First-principles data

With SevenNet-l3i5 (machine-learned potential), we obtain for LuNb2O8Y (space group #82) a highest Γ-point phonon frequency of the simulation cell of 759.9 cm^-1.